[rev-vdW-DF2 on r²SCAN+rVV10 geometries] amorphous SnO2, reaction Sn-O + NH3 → Sn-NH2 + H-O of one molecule with one Sn-O bond, at one 2.12 Å bond picked as typical, with the attacked Sn bonded to 6 O, and the leaving O to 4 Sn at angles of 95°, 100° and 117° to the bond (remark: barely checked against measurements; a learned potential made the glass; other bonds change too; probably about 0.2 eV too low, to judge by coupled cluster on molecules; the search is unsure in glasses with a metal): saddle-point energy (isolated molecule + pristine glass taken as zero) = 2.89 eV